Calculated properties

At the DFT-LDA level, Tl$_2$MnCl$_6$ (space group Fm$\bar{3}$m, No. 225) shows a net magnetic moment μ of 0.33 μ_B/atom.

According to DFT (PBEsol), a (101) slab of LaCr$_2$P$_2$ (space group I4/mmm, No. 139) (10.7 Å film) (remark: doubtful) has a net magnetic moment μ of 0.33 μ_B/atom.

According to r²SCAN+rVV10, a (100) slab of CaPdMnGe$_2$ (space group I$\bar{4}$m2, No. 119) (6.2 Å film) has a net magnetic moment μ of 0.80 μ_B/atom.

According to r²SCAN+rVV10, Ni$_7$Al (space group I4/mmm, No. 139) has a net magnetic moment μ of 0.48 μ_B/atom.